Crystal, Symmetry, System, Method, Result
SrRuP, P4/nmm, "-2.4% biaxial strain in the (001) plane, other dimensions held", LDA+SOC, N(E) within ~0.2 eV of EF 0.538 states/eV per atom
SnMgTe2, "R-3m, rhombohedral", -, DFT (PBEsol), atomic volume 28.6 A^3/atom